Computed values

formula; space group; method; r2SCAN+SOC band gap [eV]
RbGaSi3O8; P-1; r2SCAN + SOC; 5.32
CdLiFrPo2; I-4m2; r2SCAN + SOC; 0.43
Sn2CaSe3; P-3m1; r2SCAN + SOC; 0.45
Tl3ThCl7; Cm; r2SCAN + SOC; 3.88
ordered CsI0.6Br0.4; C2/m; r2SCAN + SOC; 4.22
K3SbN3O9F3; Cmc21; r2SCAN + SOC; 3.79
RhBiBr6; C2; r2SCAN + SOC; 1.31
Pb2RaSe3; Immm; r2SCAN + SOC; 1.03